DFT results

Q: What does r²SCAN give for intermetallic TiTaNbAl9 in Fmm2, #42?
A: The formation energy is -0.4 eV/atom.

Task: estimate the r²SCAN result for Sc2TaRu3Si3 (scandium tantalum ruthenium silicide) in Amm2, #38.
Answer: formation energy -0.9 eV/atom